According to PBEsol, L10 TiGa [P4/mmm] (-2.4% biaxial strain in the (001) plane) (remark: doubtful) has a mean in-plane stress σ∥ (positive = tensile) of -5.205 GPa.

According to LDA, Y3In5N8 [Cmm2] (+2.4% biaxial strain in the (001) plane) has a mean in-plane stress σ∥ (positive = tensile) of 8.444 GPa.

At the PBEsol level, Al4Sb3P [P-43m] (-3% biaxial strain in the (001) plane, other dimensions held) shows a mean in-plane stress σ∥ (positive = tensile) of -4.621 GPa.

According to PBE+D3(BJ), In5GaTe2Se4 [P3m1] (+3.6% biaxial strain in (0001), no Poisson relaxation) has a mean in-plane stress σ∥ (positive = tensile) of 2.470 GPa.